Simulation summary

Within DFT (PBE), NbO$_4$Y (P2$_1$) is found to have a hole mass (harmonic mean over directions) of 1.777 m_e.

ordered Ge$_{0.5}$Si$_{0.5}$O$_2$ (C2) (+0.75% biaxial strain in the (001) plane) was studied in DFT (PBE) (remark: doubtful), where its hole mass (harmonic mean over directions) equals 3.485 m_e.

NASICON-type CaO$_{24}$P$_6$Ti$_4$ was studied in PW91 (remark: doubtful), where its hole mass (harmonic mean over directions) equals 5.958 m_e.

NaLuS2 (R-3m) (+3.6% shear strain between [1-100] and [11-20]) was studied in DFT-LDA, where its hole mass (harmonic mean over directions) equals 0.487 m_e, its energy relative to the unstrained cell equals 3.951 meV/atom and its shear stress equals 1.732 GPa.

Within PBE+D3(BJ), ordered MoTe$_{0.5}$S$_{1.5}$ (Cm) is found to have a hole mass (harmonic mean over directions) of 0.942 m_e.

K$_6$Te$_4$Zn (P6$_3$mc) (+1% biaxial strain in the (0001) plane) was studied in DFT (PBE), where its hole mass (harmonic mean over directions) equals 0.743 m_e, its energy relative to the unstrained cell equals 0.654 meV/atom and its mean in-plane stress, positive in tension equals 0.275 GPa.

Within PW91, AgBa$_2$InO$_4$ (P4/mmm) (remark: doubtful) is found to have a hole mass (harmonic mean over directions) of 0.643 m_e.

ordered HfS$_{1.75}$Se$_{0.25}$ (P3m1) (-2.25% biaxial strain in the (0001) plane, other dimensions held) was studied in revPBE, where its hole mass (harmonic mean over directions) equals 0.322 m_e.

CsTlTiF6 (P3m1) (-3% uniaxial strain along [11-20]) was studied in DFT (PBE) (remark: doubtful), where its hole mass (harmonic mean over directions) equals 2.594 m_e.

A two-dimensional structure of MoO$_3$ (+1.5% biaxial strain in its plane) was studied in DFT-LDA, where its hole mass (harmonic mean over directions) equals 1.212 m_e.

InOH (Fddd) (on the lattice of InOF) was studied in r²SCAN+D3(BJ)-ATM, where its hole mass (harmonic mean over directions) equals 1.320 m_e.

K4CdP2 (R-3m) (+0.8% uniaxial strain along [11-20]) was studied in MS2 (remark: doubtful), where its hole mass (harmonic mean over directions) equals 2.393 m_e.

I$_2$S (P4$_2$/mnm) was studied in DFT-LDA, where its hole mass (harmonic mean over directions) equals 0.333 m_e.

Within DFT-LDA, CdMnSe$_2$ (Pm) (remark: doubtful) is found to have a hole mass (harmonic mean over directions) of 0.397 m_e.

GeO$_8$SiSn$_2$ (Immm) was studied in DFT (PBEsol), where its hole mass (harmonic mean over directions) equals 1.400 m_e.

Within DFT (PBE), In2O3 (Pbcn) (+1.5% biaxial strain in the (001) plane, other dimensions held) (remark: doubtful) is found to have a hole mass (harmonic mean over directions) of 3.042 m_e.